formula; symmetry; case; theory; remark; result
ScNi6Si6; P-31m; Cu-for-Ni substitution (CuNi), on 1 of 18 sublattice sites; HSE06; -; energy of substitution 0.94 eV
Mo2C; P-31m; Co substituting for Mo, 1 in 18; HSE06; -; energy of substitution 1.63 eV
Ba4SrSn3O12; Im-3m; neutral Sn interstitial, 40-atom cell, from the pure elements; MS1; doubtful: it includes the strain energy of another functional's geometry; E_f -1.84 eV
Mn2CoZn(110); P4mm; thickness t = 4.0 Å; HSE06; doubtful: it includes the strain energy of another functional's geometry; γ_surf 0.54 J/m2
Ta5Mo3; P4/mmm; neutral Mo-site vacancy (VMo) (site 1 of 2), Mo-rich limit, 32-atom supercell; r2SCAN+SOC; doubtful: it includes the strain energy of another functional's geometry; E_f 3.08 eV
Co2NiAgAl4; C2/m; -; MS1; -; mean density of states in a window of roughly ±0.4 eV centred on EF 0.438 states/eV per atom
NbRu2Al; Fm-3m; Ga substituting for Al, 1 in 8; mBEEF; -; mean density of states in a window of roughly ±0.4 eV centred on EF 0.060 states/eV per atom
Al4Si(100); I4/m; thickness t = 12.5 Å; GGA-PBEsol; -; mean density of states in a window of roughly ±0.2 eV centred on EF 0.402 states/eV per atom
Ge7Si9; Cm; neutral Si-site vacancy (VSi) (site 4 of 9), Ge-rich limit, 48-atom supercell; optB86b-vdW; doubtful: it includes the strain energy of another functional's geometry; E_f 3.17 eV
Ca2Pd6As3; P31m; neutral Ca on the Pd site (CaPd) (10-fold site), calculated in a cell of 33 atoms; GGA-PBEsol; -; mean density of states in a window of roughly ±0.4 eV centred on EF 0.367 states/eV per atom
NaSr3TaO6; R-3c; neutral Sr-site vacancy (VSr), calculated in a cell of 44 atoms; GGA-PBEsol; -; "net spin magnetisation per cell 2 μB; largest local magnetic moment (spin contribution) 0.203 μB"
Na2TiF6; P-31m; neutral Li interstitial, 27-atom cell, from the pure elements; SOGGA; doubtful: it includes the strain energy of another functional's geometry; E_f -1.47 eV